First-principles data

r2SCAN+rVV10 predicts that the reaction O-H* + AlEt3 → O-AlEt2* + C2H6 (first ligand exchange) on hydroxylated (0001) slab of hexagonal La2O3 bearing 10.0 OH per square nanometer of surface (1.20 nm² simulation cell) has a d(H–C) at the TS (bond formed) of 1.65 Å, a d(Al–O) at the TS (bond formed) of 1.89 Å, a R(O-H) in the transition-state geometry, bond broken of 1.06 Å, a R(Al-C) in the transition-state geometry, bond broken of 2.33 Å and a minimum possible magnitude of the imaginary frequency at the saddle point of 334 1/cm.